ωB97M(2) with measured sublimation enthalpies gives the reaction Ru(acac)2(CO)2(g) + 25/3 O3(g) → Ru(s) + 12 CO2(g) + 7 H2O(g) (acac: acetylacetonate) (remark: the same calculation in ωB97M-V missed its lab check) a heat of reaction at 298 K (ΔH) of -69.23 eV.